Calculated properties

Compound & Symmetry & System & Method & Remark & Result & experiment \\
\hline
ordered AlP0.5Sb0.5 & R3m & - & HSE06 & - & theoretical band gap 1.1 eV & - \\
AlBN2 & R3m & (11-20) surface, film thickness 7.2 Å & GGA-PBE & - & average nearest-neighbor distance ⟨d_NN⟩ 1.632 Å; geometric slab thickness excluding atomic radii 6.328 Å; shortest interatomic contact 1.442 Å & - \\
gray arsenic & R-3m & (11-20) surface, film thickness 17.1 Å & GGA-PBEsol & doubtful: it includes the strain energy of another functional's geometry & surface energy σ 0.8 J/m² & - \\
NiCuAl & I4mm & In_Al, substituted fraction x = 1/9 & GGA-PBEsol & - & substitution energy 1.4 eV & - \\
GaAlO3 & Cm & N_O (next to 1 Al and 2 Ga), substituted fraction x = 1/18 & GGA-PBE & - & substitution energy 4.5 eV & - \\
ZnGa2Te4 (zinc gallium telluride) & C2 & - & HSEsol & - & theoretical band gap 1.6 eV & ZnGa2Te4 (defect chalcopyrite, I-4): band gap 1.35 eV (298 K, structure uncertain) \\
SrGa4 & I4/mmm & - & rev-vdW-DF2 & doubtful: it includes the strain energy of another functional's geometry & ΔH_f -0.4 eV atom⁻¹ & - \\
GeSiO4 & Cmmm & (100) surface, 9.1 Å film & GGA-PBEsol & - & surface energy σ 1.4 J/m² & - \\